Simulation summary

Crystal  Space group  System  Method  Remark  Result
hydroxylated wurtzite ZnO(0001), with 5.6 bridging OH per nm²  -  surface Zn atom (bonded to H and 3 O; 1.1 Å below the adsorbate-free surface's top heavy atom) beside intact adsorbed SiH4, coverage 0.92 per nm²  PBEsol ΔSCF on r2SCAN+rVV10 geometries  its lab check passed, but had no case like this; the slab has an unscreened polarization field; the slab's own field lowers the top's lines by roughly 0.2 eV against the substrate's; its calibration, in a metal, may not carry over; at best metastable, as a reacted form is lower; a bond of the surface opens  Zn 2p3/2 BE (vs. E_vac of the adsorbate-free surface, one-point calibration to experiment) 1024.22 eV
polar orthorhombic Hf0.5Zr0.5O2 (space group Pca2_1) with 6.25% of the cations replaced by Ca and 12.5% by Ta  -  σ = 0, one Hf13Zr13Ta4Ca2O64 SQS supercell, coherent polarization reversal with polar/spacer layer exchange  LDA  not checked against measurements  E_reversed − E_initial (dopants fixed in place) 4.1 meV per formula unit; ½ΔP on switching, c-axis component 56.2 μC/cm2
an O vacancy with added N near the interface of amorphous HfO2 on amorphous In2O3  -  0.0 Å into the amorphous HfO2 from interface 1  r2SCAN  one site in one model; shallow levels aren't counted; the defect moves or rebonds away from this site; includes a wider rearrangement of the stack; a more oxidized form may be more stable; its depth differs with its charge  stable defect charge at EF − EV = 0, with EV that of a-In2O3 5 e
NbOI2-type monolayer NbOI2  -  biaxial strain: -1%, starting geometry for relaxation: polar  LDA  not checked against measurements; it has no polar well  VBM relative to the vacuum level above -5.372 eV; conduction band minimum relative to the top vacuum level -4.756 eV
uncoated rutile-phase GeO2(110)  -  ordered monolayer of the thiol C6H6S (R-SH → RS* + H*, R = phenyl, H* on a surface anion), 1-molecule cell, 2.8 molecules/nm²  r2SCAN+rVV10 on rev-vdW-DF2 geometries  this kind of calculation missed its lab check; sensitive to the slab's thickness; such changes were mostly too negative  ΔWF upon coating (vacuum-level offset, band bending not included) -1.66 eV
H-terminated Ge(100)-(2×1) (one H per dimer atom)  -  etch step (*Ge)2(*GeH)Ge• + Cl2(g) → (*Ge)2(*GeH)GeCl + Cl(g) (the dangling bond taking Cl from Cl2), simulation cell of 1.28 nm²  r2SCAN+rVV10  this method missed its lab check on barriers; no saddle was found; other bonds change too; semilocal DFT tends to lower or remove radicals' barriers; the barrier from the intact adsorbed state is unknown  overall energy barrier (largest increase from any state to a subsequent one, including desorption) 1.64 eV
adsorbate-free Pt(111)  -  reaction SiH4 → SiH3* + H* (dissociative adsorption), A = 1.07 nm² per surface cell  r2SCAN+rVV10  this method missed its lab check on barriers; no saddle was found  Ea from the start of the path 0.00 eV
short-circuited bottom SrRuO3(001) (SrO-terminated) / tetragonal P4mm BaTiO3(001) / top SrVO3(001) (SrO-terminated) capacitor  -  17 cation planes thick, ending in TiO2, cubic perovskite SrRuO3 and cubic perovskite SrVO3 strained to fit the film, abrupt single-domain model, polarized away from the top interface, reached by spontaneous reversal from the opposite polarity, planes counted from the interface that the polarization points away from  r2SCAN+rVV10  not checked against measurements  DOS at the Fermi level in cation layer 7 1.2e-06 per eV per cation; DOS at the Fermi level in cation layer 8 2.3e-08 per eV per cation; DOS at the Fermi level in cation layer 9 1.7e-06 per eV per cation; DOS at the Fermi level in cation layer 10 1.2e-07 per eV per cation; DOS at the Fermi level in cation layer 11 2.5e-05 per eV per cation; DOS at the Fermi level in cation layer 12 1.8e-06 per eV per cation
β-Si3N4(0001) (OH: 6.0 nm⁻², NH: 6.0 nm⁻²)  -  etch step (*N)SiF3 + HF(g) + H2O(g) → *NH + H2O(g) + SiF4(g) (HF breaking the last Si-N back bond, with H2O as the proton's relay; once the site has reacted with 2 HF), simulation cell of 1.50 nm²  r2SCAN+rVV10  the reference surface relaxed to a lower form; the surface is metastable, as it has a lower form  Δμ per cell along the outward normal (final minus initial surface, any gaseous product removed) 0.26 e Å
1T-HfSe2 monolayer, free-standing, with adjacent upper-face and lower-face Se vacancies at minimum separation and one Sn atom  -  -  r2SCAN+rVV10  this method missed its lab check; may not be converged; the empty opening is metastable  adsorption energy at the most stable site, relative to the isolated atom (positive = bound) 3.56 eV; ETS − E_free atom for penetration through the sheet -3.15 eV; relative energy of the deepest site (zero: Sn atom in its bulk) -0.17 eV; energy relative to bulk Sn at the transition state for passing through 0.24 eV; energy at the most stable site relative to an adatom on the pristine sheet -1.62 eV; energy relative to an adatom on the pristine sheet at the transition state for passing through -1.21 eV
InSb (F-43m) at a substitutional Te doping level of 4.5×10²⁰ cm⁻³ (Sb-site dopant fraction x = 3.12%)  -  neutral dopant in a periodic supercell, lattice parameters fixed at undoped r2SCAN+rVV10 values, -43m site symmetry  r2SCAN  not checked against measurements  average Te nearest-neighbor distance 2.932 angstrom; deviation of the tellurium position from the ideal site 0.00 angstrom; average bond length of the replaced host atom before doping 2.824 angstrom
SiC  F-43m  cleavage on the (100) plane, cut between atomic planes 1.09 Å apart, with Si outermost on one side and C on the other, reconstructed in a cell of 4.35 × 4.35 Å  r2SCAN  not checked against measurements; may depend on the slab's thickness  relaxed cleavage energy (sum over both faces, most stable structure found in r2SCAN) 6.98 J m⁻²